Computed values

Q: What does r2SCAN give for an O atom (bonded to 2 Ga and 1 Zn; 2.16 Å from the defect) at interstitial H (charge +1; as a hydroxyl; nearest metals Ga at 2.4 Å, Ga at 2.5 Å, Ga at 2.5 Å, Ga at 2.6 Å and Zn at 2.8 Å) in amorphous InGaZnO4 of low density (5.24 g/cm³) (remark: such values missed their lab check; a learned potential made the glass)?
A: The quadrupole coupling C_Q of ¹⁷O is 4.77 MHz and the field-gradient asymmetry η is 0.68.